DFT results

MACE-MPA-0 (machine-learned potential) gives monoclinic Nb3TiO8 [P2/m] a bulk modulus of 217 GPa.

MACE-MPA-0 (machine-learned potential) gives rhombohedral AuSbSSe [R3m] a bulk modulus of 38 GPa.

MACE-MPA-0 (machine-learned potential) predicts that CSiO4 [F-43m] has a bulk modulus of 184 GPa.

PET-OMat-S (machine-learned potential) gives orthorhombic CoCu [Pmmn] a bulk modulus of 166 GPa.